{"formula": "Sr₃PdSn₃", "sg": "C2/m, No. 12", "xc": "r2SCAN", "volume per atom [Å^3/atom]": 30.6}
{"formula": "MgAg₆In₅", "sg": "C2/m, No. 12", "xc": "r2SCAN", "volume per atom [Å^3/atom]": 20.2}
{"formula": "Pd₂Ga₃", "sg": "P3̄m1, No. 164", "xc": "r2SCAN", "volume per atom [Å^3/atom]": 16.2}
{"formula": "Pd₆PtAu₂", "sg": "C2/m, No. 12", "xc": "r2SCAN", "volume per atom [Å^3/atom]": 15.5}
{"formula": "Li₄AlIrO₆", "sg": "C2, No. 5", "xc": "r2SCAN", "volume per atom [Å^3/atom]": 8.6}
{"formula": "LaRuH₅", "sg": "P2₁/m, No. 11", "xc": "r2SCAN", "volume per atom [Å^3/atom]": 9.5}
{"formula": "C₁₂H₁₂O₄", "sg": "P1̄, No. 2", "xc": "r2SCAN+rVV10", "volume per atom [Å^3/atom]": 8.8}
{"formula": "MnRh₄", "sg": "I4/m, No. 87", "xc": "r2SCAN", "volume per atom [Å^3/atom]": 13.7}
{"formula": "AlS", "sg": "P63/mmc", "xc": "r2SCAN+rVV10", "volume per atom [Å^3/atom]": 21.9}
{"formula": "FeRu₃Si₂", "sg": "P4/mmm, No. 123", "xc": "r2SCAN", "volume per atom [Å^3/atom]": 12.6}
{"formula": "BaGdCuTe2Se", "sg": "Cmcm", "xc": "r2SCAN+rVV10", "volume per atom [Å^3/atom]": 29.0}
{"formula": "RbPu₂Cl₇", "sg": "Cmmm, No. 65", "xc": "r2SCAN+U", "volume per atom [Å^3/atom]": 33.1}
{"formula": "Ga₃O₃N", "sg": "R3̄m, No. 166", "xc": "r2SCAN", "volume per atom [Å^3/atom]": 10.2}
{"formula": "Sr₃Ag₅In₆", "sg": "Pmmn, No. 59", "xc": "r2SCAN", "volume per atom [Å^3/atom]": 24.8}
{"formula": "KOsCl₂F₆", "sg": "Pmmn, No. 59", "xc": "r2SCAN+rVV10", "volume per atom [Å^3/atom]": 21.4}
{"formula": "BaYMg₂Au₄", "sg": "R3̄m, No. 166", "xc": "r2SCAN", "volume per atom [Å^3/atom]": 23.9}
{"formula": "Hg₂PdF₄", "sg": "Immm, No. 71", "xc": "r2SCAN+rVV10", "volume per atom [Å^3/atom]": 17.2}
{"formula": "Sr₃Au₂Ge₂", "sg": "C2/m, No. 12", "xc": "r2SCAN", "volume per atom [Å^3/atom]": 27.9}
{"formula": "LaSc₂Ga₂", "sg": "I4/mmm, No. 139", "xc": "r2SCAN", "volume per atom [Å^3/atom]": 24.2}
{"formula": "SrScGa₂Al₂", "sg": "P3̄m1, No. 164", "xc": "r2SCAN", "volume per atom [Å^3/atom]": 21.8}
{"formula": "Fr₂PbI₂Cl₂", "sg": "I4/mmm, No. 139", "xc": "r2SCAN+rVV10", "volume per atom [Å^3/atom]": 43.9}
{"formula": "Pd2TiIn", "sg": "P63/mmc", "xc": "r2SCAN", "volume per atom [Å^3/atom]": 17.3}
{"formula": "Ca2ZnF8", "sg": "P-1", "xc": "r2SCAN", "volume per atom [Å^3/atom]": 13.3}
{"formula": "SrCu4F12", "sg": "Im-3", "xc": "r2SCAN", "volume per atom [Å^3/atom]": 13.1}
{"formula": "ScHf3Zr4N8", "sg": "R-3m", "xc": "r2SCAN", "volume per atom [Å^3/atom]": 11.8}
{"formula": "RbCeTeSe", "sg": "R3m", "xc": "r2SCAN+rVV10", "volume per atom [Å^3/atom]": 36.2}
{"formula": "RbTlFeCl₅", "sg": "C2/c, No. 15", "xc": "r2SCAN+U+rVV10", "volume per atom [Å^3/atom]": 30.5}
{"formula": "K₂AgGeBr₆", "sg": "P2₁/c, No. 14", "xc": "r2SCAN+rVV10", "volume per atom [Å^3/atom]": 29.4}
{"formula": "Hf6Fe5Ga", "sg": "Immm", "xc": "r2SCAN", "volume per atom [Å^3/atom]": 16.1}
{"formula": "Hf₂ZrNi₄As₄", "sg": "Pm, No. 6", "xc": "r2SCAN", "volume per atom [Å^3/atom]": 15.9}
{"formula": "Yb₂MgIrO₆", "sg": "R3̄, No. 148", "xc": "r2SCAN", "volume per atom [Å^3/atom]": 11.6}
{"formula": "Rb₄U₃SnS₁₂", "sg": "Im3̄m, No. 229", "xc": "r2SCAN+rVV10", "volume per atom [Å^3/atom]": 27.4}